Simulation summary

According to r2SCAN meta-GGA, HfTi2O6 in C2/m has an enthalpy of formation of -3.42 eV/atom.